| Formula | Symmetry | Case | Theory | Relative energy vs. Fm-3m ordering [meV per atom] |
|---|---|---|---|---|
| Pb2AlTaO6 | P4/mmm | P4/mmm order with 67% unlike pairs | PET-OMAD-S (machine-learned potential) | 38.84 |